Si–N bond-breaking reaction between H2PO4⁻ and a cluster mimicking silicon nitride (Si(OH)2F-NHSiH3) under aqueous conditions, extra explicit waters: 3, etchant: 1 M, mechanism: associative by PBE0-D3(BJ)/SMD//B3LYP-D4 (remark: this method missed its lab check; ωB97M-V's Si-N barriers are far below those from measured etch rates) => Gibbs energy barrier at 25 °C (largest rise from the reactants or any minimum reached first) 36.0 kJ/mol, log10 of the Eyring rate per bond in s⁻¹ (25 °C, 1 mol/L of etchant) 6.5